We ran DFT (r2SCAN) on TiNb₂ (#164) and found that its ρ(300 K) for 8 nm × 8 nm wire from r2SCAN is 45.9 micro-ohm cm. When Heusler ScCu₂Al is calculated with DFT (r2SCAN), the ρ(300 K) for 8 nm × 8 nm wire from r2SCAN is 22.3 micro-ohm cm. When CaMoB₄ (#191) is calculated with DFT (r2SCAN), the ρ(300 K) for 8 nm × 8 nm wire from r2SCAN is 21.7 micro-ohm cm. When Sc2TcCu (P4/mmm) is calculated with DFT (r2SCAN), the ρ(300 K) for 8 nm × 8 nm wire from r2SCAN is 16.7 micro-ohm cm. When CoNi2Be2Si2 (R-3m) is calculated with DFT (r2SCAN), the ρ(300 K) for 8 nm × 8 nm wire from r2SCAN is 20.4 micro-ohm cm. When ScCd₃ (#194) is calculated with DFT (r2SCAN), the ρ(300 K) for 8 nm × 8 nm wire from r2SCAN is 34.4 micro-ohm cm. We ran DFT (r2SCAN) on MgCu2ZnGe2 (P4/nmm) and found that its ρ(300 K) for 8 nm × 8 nm wire from r2SCAN is 19.0 micro-ohm cm. When SrLaPt₂Sb₂ (#164) is calculated with DFT (r2SCAN), the ρ(300 K) for 8 nm × 8 nm wire from r2SCAN is 32.6 micro-ohm cm. We ran DFT (r2SCAN) on LiScB₂C₂ (#187) and found that its ρ(300 K) for 8 nm × 8 nm wire from r2SCAN is 24.2 micro-ohm cm. We ran DFT (r2SCAN) on Li₂MgSn (#225) and found that its ρ(300 K) for 8 nm × 8 nm wire from r2SCAN is 38.6 micro-ohm cm. When rhombohedral CaC₆ is calculated with DFT (r2SCAN), the ρ(300 K) for 8 nm × 8 nm wire from r2SCAN is 22.7 micro-ohm cm. We ran DFT (r2SCAN) on CsIr₂P₂ (#139) and found that its ρ(300 K) for 8 nm × 8 nm wire from r2SCAN is 35.6 micro-ohm cm.